First-principles data

Cd2O7Zn5 in R3m, point defect N_O (site 5 of 7), 4.76% N doping | DFT (PBE) (remark: doubtful: the moment doesn't fit the electron count, so bands are partly filled on this k-mesh) | M_tot per cell 0.750 μB | largest single-site spin moment (m_max) 0.225 μB